DFT results

When Zr(NH₃)F₄ (space group P1̄) is calculated with r2SCAN+rVV10, the 4d orbital population per Zr atom (occupied states) is 1.5, the occupied Zr 4d band center relative to the valence band maximum is -3.68 eV, the 2p orbital population per N atom (occupied states) is 4.3, the occupied N 2p band center relative to the valence band maximum is -3.28 eV, the 1s orbital population per H atom (occupied states) is 0.4 and the occupied H 1s band center relative to the valence band maximum is -4.74 eV.
We ran r²SCAN on Sr₆Ag₁₆N (space group Im3̄m) and found that its 4d orbital population per Ag atom (occupied states) is 9.9, its occupied Ag 4d band center relative to the Fermi level is -4.97 eV, its 2p orbital population per N atom (occupied states) is 4.8 and its occupied N 2p band center relative to the Fermi level is -2.12 eV.
When Ce3TaO6Br3 (space group P63/m) is calculated with r2SCAN+U, the 2p orbital population per O atom (occupied states) is 4.8, the occupied O 2p band center relative to the Fermi level is -3.61 eV, the 4p orbital population per Br atom (occupied states) is 5.3 and the occupied Br 4p band center relative to the Fermi level is -2.60 eV.
We ran r²SCAN on Ti₂Zn₃Ga₃ (space group Pmmm) and found that its 4p orbital population per Ga atom (occupied states) is 2.7 and its occupied Ga 4p band center relative to the Fermi level is -3.79 eV.
When PdIn₄Ga (space group I4₁/amd) is calculated with r²SCAN, the 4s orbital population per Ga atom (occupied states) is 1.1, the occupied Ga 4s band center relative to the Fermi level is -6.51 eV, the 4p orbital population per Ga atom (occupied states) is 2.3 and the occupied Ga 4p band center relative to the Fermi level is -3.55 eV.
We ran r2SCAN+rVV10 on TlHfS₂Cl (space group P2₁/m) and found that its 6s orbital population per Tl atom (occupied states) is 1.9, its occupied Tl 6s band center relative to the valence band maximum is -3.92 eV, its 6p orbital population per Tl atom (occupied states) is 0.8, its 5d orbital population per Hf atom (occupied states) is 2.5, its 3p orbital population per S atom (occupied states) is 4.6 and its occupied S 3p band center relative to the valence band maximum is -2.36 eV.
When Ba₂Sr₃Ca₄ (space group C2/m) is calculated with r²SCAN, the 5p orbital population per Ba atom (occupied states) is 6.0 and the occupied Ba 5p band center relative to the Fermi level is -14.58 eV.
We ran r²SCAN on LaTiO₂N (space group I2₁2₁2₁) and found that its 5d orbital population per La atom (occupied states) is 1.2, its occupied La 5d band center relative to the valence band maximum is -3.26 eV, its 4f orbital population per La atom (occupied states) is 0.2, its occupied La 4f band center relative to the valence band maximum is -2.18 eV, its 3d orbital population per Ti atom (occupied states) is 2.0 and its occupied Ti 3d band center relative to the valence band maximum is -3.39 eV.